We ran MACE-MPA-0 (machine-learned potential) on a neutral Si vacancy in Ta3NbC3Si in Immm (32-atom cell, from the pure elements) and found that its defect formation enthalpy ΔHf is -2.0 eV. We ran PET-MAD-S 1.6 (machine-learned potential) on a neutral vacant N site (site 3 of 3) in Hf5N5O2 in C2/m, monoclinic (36-atom cell, from the pure elements) and found that its defect formation enthalpy ΔHf is 4.7 eV. When a neutral vacant Sb site in a sheet of BiSbSe3 (35-atom cell, from the pure elements) is calculated with PBEsol, the defect formation enthalpy ΔHf is 2.4 eV. When a neutral vacant As site in ordered InP0.5As0.5 in P-4m2, tetragonal (32-atom cell, from the pure elements) is calculated with PBE, the defect formation enthalpy ΔHf is 2.4 eV. When a neutral vacant Zn site (site 1 of 2) in Zn3BeO4 in I-42m, tetragonal (32-atom cell, from the pure elements) is calculated with PBEsol, the defect formation enthalpy ΔHf is 5.0 eV. We ran LDA on a neutral Li vacancy (site 1 of 2) in Li3FeF6 in P-31m (30-atom cell, from the pure elements) and found that its defect formation enthalpy ΔHf is 5.3 eV. When a neutral Ti-on-Te antisite in Ti5Te4 in I4/m, tetragonal (27-atom cell, Te-rich) is calculated with PBEsol, the defect formation enthalpy ΔHf is 4.5 eV. We ran PBEsol on a neutral vacant Ge site (site 6 of 15) in ordered Sn0.0625Ge0.9375 in P3m1, trigonal (48-atom cell, Sn-rich) and found that its defect formation enthalpy ΔHf is 2.3 eV. We ran PET-OMat-S (machine-learned potential) on a neutral B-on-P antisite (next to 3 B and 1 Ga) in GaBP2 in P3m1 (36-atom cell, from the pure elements) and found that its defect formation enthalpy ΔHf is 2.5 eV. When neutral interstitial Sn in SnSSe in P-3m1, trigonal (24-atom cell, from the pure elements) is calculated with MACE-MPA-0 (machine-learned potential) (remark: doubtful: it includes the strain energy of another functional's geometry), the defect formation enthalpy ΔHf is 1.0 eV. We ran MACE-MPA-0 (machine-learned potential) on a neutral vacant Ti site in cubic TiSrO3 in Pm-3m, cubic (40-atom cell, from the pure elements) and found that its defect formation enthalpy ΔHf is 14.6 eV. When a neutral Ta vacancy (site 2 of 3) in HfTa2C3 in P2/m (24-atom cell, from the pure elements) is calculated with PBE (remark: doubtful: it includes the strain energy of another functional's geometry), the defect formation enthalpy ΔHf is 5.2 eV.